{"compound": "SrMgHfTiO6", "space_group": "Pmmm", "method": "DFT (PBE)", "electron effective mass [electron masses]": 0.42}